Calculated properties

Task: estimate the r²SCAN result for Zr6CoPd [I4/mmm, #139].
Answer: ρ × λ (worst axis) 17.5 ×10⁻¹⁶ Ω m² and current spin polarisation P 11 %

Q: What does r2SCAN+rVV10 give for AgCoTe4 [C2/m, #12]?
A: The ρ × λ (worst axis) is 59.3 ×10⁻¹⁶ Ω m².

Q: What does r²SCAN give for Y4SiAsS2 [P2/m, #10]?
A: The ρ × λ (worst axis) is 26.3 ×10⁻¹⁶ Ω m².

Task: estimate the r²SCAN result for TaVGaC [P63mc].
Answer: ρ × λ (worst axis) 32.0 ×10⁻¹⁶ Ω m² and current spin polarisation P -9 %

Task: estimate the r²SCAN result for Y2NiGa2 [C2/m, #12].
Answer: ρ × λ (worst axis) 64.4 ×10⁻¹⁶ Ω m²

Task: estimate the r²SCAN result for AgS [Cmcm].
Answer: ρ × λ (worst axis) 276 ×10⁻¹⁶ Ω m²

Task: estimate the r²SCAN result for orthorhombic cobalt diselenide.
Answer: ρ × λ (worst axis) 34.1 ×10⁻¹⁶ Ω m² and current spin polarisation P 100 %

Task: estimate the r²SCAN result for Ca8In [I4/mmm, #139].
Answer: ρ × λ (worst axis) 27.8 ×10⁻¹⁶ Ω m²

Task: estimate the r²SCAN result for Ta5W5Mo2 [C2/m].
Answer: ρ × λ (worst axis) 11.1 ×10⁻¹⁶ Ω m²

Task: estimate the r²SCAN result for BaMg6Zn3 [P21/m, #11].
Answer: ρ × λ (worst axis) 29.6 ×10⁻¹⁶ Ω m²

Task: estimate the r²SCAN result for V5MoRh2 [Amm2].
Answer: ρ × λ (worst axis) 13.1 ×10⁻¹⁶ Ω m² and current spin polarisation P -30 %

Q: What does r²SCAN give for BaSrAu3 [Cmcm, #63]?
A: The ρ × λ (worst axis) is 33.4 ×10⁻¹⁶ Ω m².

Q: What does r²SCAN give for SrPd2Sb [Pna21]?
A: The ρ × λ (worst axis) is 76.9 ×10⁻¹⁶ Ω m².

Task: estimate the r²SCAN result for CaMg4In5 [P4/mmm].
Answer: ρ × λ (worst axis) 19.5 ×10⁻¹⁶ Ω m²

Q: What does r²SCAN give for TmCoSi [Pnma]?
A: The ρ × λ (worst axis) is 38.1 ×10⁻¹⁶ Ω m².

Task: estimate the r²SCAN result for HfTi2Mo [Immm, #71].
Answer: ρ × λ (worst axis) 17.1 ×10⁻¹⁶ Ω m²